InGaNSb (112̄0) surface (P3m1, no. 156), 3.9 Å thin film by DFT (PBEsol) -> ionisation energy 4.97 eV
Al₂AsBi (112̄0) surface (P3m1, no. 156), 10.7 Å thin film by PBE+D3 -> electron affinity (EA) 3.79 eV
HgMg₂SeTe₂ (100) surface (Imm2, no. 44), 4.5 Å thin film by DFT (PBE) -> ionisation energy 5.54 eV
In₂Ga₃Al₂As₇ (P1, no. 1), neutral As vacancy (V_As) (next to 3 Al and 1 In), 28 atoms per supercell by HSE06 hybrid DFT -> calculated widest band gap in the vicinity of the Fermi level 0.424 eV, calculated energy gap between occupied and unoccupied states 0.000 eV
Hg₂Mg₃S₄Se (112̄0) surface (R3m, no. 160), 4.1 Å thin film by DFT (PBEsol) -> mean distance to the closest neighbouring atom 2.413 Å, slab thickness between the outermost nuclei 3.024 Å, smallest interatomic separation 2.366 Å
Mn2IrAu (P4/mmm) by DFT (PBEsol) (remark: not the ground state) -> net spin moment 1.67 Bohr magnetons per atom
Sn2CSi9 (P3) by MACE-MPA-0 (machine-learned potential) -> formation energy 0.16 eV/atom
WMoO₆ (Amm2, no. 38) by PBE0@PBE -> calculated Eg^dir 3.101 eV